{"formula": "CaIrZnGa", "sg": "C2/m", "xc": "DFT (r2SCAN)", "width of the energy range where the principal components of Re ε differ in sign [eV]": 0.00, "absorptive part ε2 of the interband dielectric function averaged from 800 to 2500 nm": 34}